DFT results

N on Si's site next to a vacancy of Si in diamond cubic Si [Fd-3m] (charge 0, spin 1/2, about Cs symmetry, nucleus: Si with 4 Si at 2.36 Å, 3.8 Å from the atom with the most spin) was studied in PBEsol on HSE06 geometries, where its net unpaired spin inside the atomic Voronoi polyhedron equals 0.036 electrons.